DFT results

r²SCAN+rVV10 run on wz-AlN:Li,Ti with 2.08% Li and 4.17% Ti as percentages of all cation sites, stress-free, one quasi-random Al45Ti2LiN48 cell finished: longitudinal sound speed along c at open circuit = 10.72 km/s
PBEsol run on wurtzite Al0.75Sc0.25N alloyed with Ga at 8.33% of the cation sites, (0001) film at -3% biaxial strain, one quasi-random Al32Sc12Ga4N48 cell (remark: not checked against measurements) finished: longitudinal sound speed along c at open circuit = 9.43 km/s
PBEsol run on wz-GaN:Zn,Nb with 4.17% Zn and 2.08% Nb as percentages of all cation sites, stress-free, one quasi-random Ga45Zn2NbN48 cell (remark: not checked against measurements) finished: longitudinal sound speed along c at open circuit = 7.78 km/s
PBEsol run on wurtzite GaN with Ca on 8.33% of the cation sites and Hf on 8.33% of the cation sites, stress-free, one quasi-random Ga40Ca4Hf4N48 cell (remark: not checked against measurements) finished: longitudinal sound speed along c at open circuit = 6.87 km/s